Calculations on the reaction Ru(cymene)(chd) → Ru(cymene)* + chd* (Ru(cymene)(chd) = (1,3-cyclohexadiene)(p-cymene)ruthenium) at a full inhibitor layer of (dimethylamino)trimethylsilane (bound by SiMe3(NMe2) → SiC5H14N* + ½ H2; 1.9 per nm²), less one molecule per cell, on bare Ru(0001) (1.57 nm² cell) with r2SCAN+rVV10 (remark: not checked against measurements) yield an E(adsorbed products) − E(separated reactants) of -1.83 eV. Calculations on the step in which adsorbed CH3C(O)2CHC(CH2)O and adsorbed O react to give adsorbed CH3C(O)2CHC(CH)O and adsorbed OH on Mo(110) with RPBE//rev-vdW-DF2 (remark: not checked against measurements) yield a ΔE_rxn (species adsorbed separately) of 0.87 eV. Calculations on Si(CH3)2* dissociation into SiCH3* and CH3* on Ir(111) with rev-vdW-DF2 (remark: not checked against measurements) yield a ΔE_rxn (species adsorbed separately) of -0.41 eV. With rev-vdW-DF2//r2SCAN+rVV10, we obtain for the reaction [C4H10O3P]* + Ru(chd)(CO)3 → [C4H10O3P]Ru(chd)(CO)2* + CO (Ru(chd)(CO)3 = tricarbonyl(1,3-cyclohexadiene)ruthenium) at a full inhibitor layer of butylphosphonic acid (bound by BuPO3H2 + OH* → PC4H10O3* + H2O; 3.4 per nm²), less one molecule per cell, on amorphous SiO2 with 4.1 OH/nm² (in-plane cell area 1.45 nm²) (remark: not checked against measurements; one patch of a glass that a learned potential made; the slab has a lower form) an E(adsorbed products) − E(separated reactants) of 0.62 eV and a ΔE, separated reactants → separated products of 0.81 eV.